Calculated properties

ScAgZn2 (space group Fm-3m), neutral Sc-on-Ag antisite, 32-atom cell; r²SCAN-L; density of states within about 0.4 eV of the Fermi energy 0.440 states/eV per atom
molybdenum chromium carbide MoCrC (space group P3m1), (112̄0)-oriented surface, t_film = 4.4 Å; TASK; work function Φ 3.45 eV
PbClBr (space group Pnma), (0 1 0)-oriented surface, t_film = 9.1 Å; HISS; electron affinity χ 3.41 eV
intermetallic BaFeAl₃ (space group Pm3̄m), Os(Fe) center, 1 in every 7 substituted; BEEF-vdW (remark: doubtful: it includes the strain energy of another functional's geometry); substitutional energy -0.69 eV
Ta3Al2 (space group P4/mbm), (101) surface, 10.8 Å film; DFT-PBEsol; work function Φ 3.95 eV
Pt3Ni (space group Pmmm), (110) surface, 4.4 Å film; DFT-r2SCAN; work function Φ 5.48 eV
intermetallic Sr₂IrCu₃Ga₄ (space group P4̄m2), neutral Irᵢ center, 30 atoms per supercell; N12; density of states within about 0.4 eV of the Fermi energy 0.469 states/eV per atom
TaMo3S4Te4 (space group Pm), neutral Te vacancy (site 2 of 4), 24-atom cell; r²SCAN+rVV10; density of states within about 0.4 eV of the Fermi energy 0.204 states/eV per atom